First-principles data

AlN (hexagonal, P63mc) with 2.78% Sn occupancy on the Al site (1.3×10²¹ cm⁻³), periodically repeated neutral dopants, lattice constants fixed at the undoped r2SCAN values, no SOC / r²SCAN (remark: not checked against measurements) / calculated mean energy of the minority-spin impurity band in the gap (above the valence band edge) 4.50 eV / calculated bottom of the minority-spin impurity band in the gap (above the valence band edge) 4.20 eV / calculated top of the minority-spin impurity band in the gap (above the valence band edge) 4.62 eV / filling of the minority-spin impurity band in the gap 0.0 % / share on Sn of the minority-spin impurity band in the gap 29 % / share on Sn's neighbors of the minority-spin impurity band in the gap 50 %